compound  system  theory  shortest Cu-Cu distance within the cluster [Å]  shortest distance to a surface H atom [Å]  net Bader charge on the cluster [e]  net Hirshfeld spin moment on the cluster [μB]  adhesion energy against the free cluster frozen in this shape (positive if bound) [eV]
4-atom Cu cluster on H-passivated Si(111) with one H per surface Si atom  most stable isomer lying flat on the surface  r2SCAN+rVV10  2.24  1.60  -0.01  0.0  3.51